Ba2SeCl2 (P-4m2) by r2SCAN+rVV10 → magnetization M 0.0 μB per atom
Li2W4O13 (C2) by r2SCAN meta-GGA → magnetization M 0.0 μB per atom
normal spinel MgGa2O4 by HSE06 hybrid DFT → magnetization M 0.0 μB per atom
NaScS2 (I4_1/amd) by r2SCAN meta-GGA → magnetization M 0.0 μB per atom
TaN (P-62m) by r2SCAN meta-GGA → magnetization M 0.0 μB per atom
HoBiThO2 (I4mm) by GGA-PBEsol (remark: 4f moments left out) → magnetization M 0.0 μB per atom
AgLaTe2 (P-42_1m) by r2SCAN meta-GGA → magnetization M 0.0 μB per atom
La4SnSe3 (Pm-3m) by r2SCAN+rVV10 → magnetization M 0.0 μB per atom
LiAuIn4 (I422) by r2SCAN meta-GGA → magnetization M 0.0 μB per atom
nitronium nitrate (N2O5) (P6_3/mmc) by r2SCAN+D4 → magnetization M 0.0 μB per atom
barium monoferrite (BaFe2S4) by r2SCAN+rVV10 → magnetization M 0.0 μB per atom
CaAg6P (Cmcm) by r2SCAN meta-GGA → magnetization M 0.0 μB per atom
K2NbSbO6 (I4/mmm) by r2SCAN meta-GGA → magnetization M 0.0 μB per atom
NaZr3N4 (Pm-3m) by r2SCAN meta-GGA → magnetization M 0.0 μB per atom
KHBr2 (Pnma) by r2SCAN+rVV10 → magnetization M 0.0 μB per atom
FeNiSn (P6_3/mmc) by r2SCAN meta-GGA → magnetization M 0.0 μB per atom
CuGaSi2As4 (I-4) by r2SCAN meta-GGA → magnetization M 0.0 μB per atom
rock salt MnSe by r2SCAN meta-GGA → magnetization M 0.0 μB per atom
K2AgInP2 (Ibam) by r2SCAN+rVV10 → magnetization M 0.0 μB per atom
CaPdAl (Pbcm) by r2SCAN meta-GGA → magnetization M 0.0 μB per atom
Mo2Re (I4/mmm) by r2SCAN meta-GGA → magnetization M 0.0 μB per atom
Bi2CdSnO6 (R3) by r2SCAN meta-GGA → magnetization M 0.0 μB per atom
ordered In0.5Al0.5As (R3m) by optB86b-vdW → magnetization M 0.0 μB per atom
TmHg2 (P6/mmm) by r2SCAN meta-GGA (remark: 4f moments left out) → magnetization M 0.0 μB per atom